At the r²SCAN+rVV10 with HSE06 band edges level, Ge on As's site in Ba(AsF6)2 [P1] (site 1a at 0.9 0.67 0.74, in the growth that favours it most) (remark: further charges may be stable) shows a formation energy with Fermi level at valence band top (charge +1) of 1.34 eV, a formation energy with Fermi level at valence band top (charge 0) of 1.95 eV and a formation energy with Fermi level at valence band top (charge -1) of 4.52 eV.
At the HSE06 hybrid DFT level, a (11-1)-oriented MoNbO6Sr2 surface [C2/m] (outermost layer Sr2O2, subsurface O, from the bulk band edges) shows an ionization energy of 2.21 eV.
According to r²SCAN with HSE06 band edges, the V_P defect in Ga2P4Sr3 [C2/c] (on the 8f position with (x, y, z) = (0.16, 0.08, 0.58)) (remark: further charges may be stable) has a zero phonon line (hole capture at charge 0) of 0.90 eV, a relaxation energy (hole capture at charge 0) of 0.36 eV, a mean phonon energy (hole capture at charge 0) of 25 meV, a lower bound on the Huang Rhys factor (hole capture at charge 0) of 14.4, a classical barrier to nonradiative capture (hole capture at charge 0) of 0.20 eV and an emission peak if radiative (hole capture at charge 0) of 0.54 eV.
At the r2SCAN meta-GGA level, the neutral V_Ge defect in Al4GeS4 [Pa-3] (Ge-rich regime) shows a unrelaxed formation energy of 4.93 eV.